Calculated properties

Ni2Pd3Pt (C2/m); r2SCAN; second-order elastic constant C11: 255 GPa; second-order elastic constant C12: 148 GPa; second-order elastic constant C13: 169 GPa; second-order elastic constant C22: 246 GPa; second-order elastic constant C23: 162 GPa; second-order elastic constant C33: 245 GPa
Ag2Mn3O8 (C2/m); r2SCAN+U; second-order elastic constant C46: -17.0 GPa